{"formula": "TlBa2NpF8", "sg": "I-4m2", "xc": "DFT-r2SCAN", "calculated smallest direct gap [eV]": 1.89, "calculated E_g (with SOC) [eV]": 1.39}
{"formula": "CuMn2(PO4)3", "sg": "P-1", "xc": "r2SCAN+U", "3d-projected electron count per Cu site in the occupied bands": 9.2, "Cu 3d-band center vs. VBM (occupied states) [eV]": -4.03, "3d-projected electron count per Mn site in the occupied bands": 4.8, "Mn 3d-band center vs. VBM (occupied states) [eV]": -4.05, "3p-projected electron count per P site in the occupied bands": 1.0, "P 3p-band center vs. VBM (occupied states) [eV]": -5.64}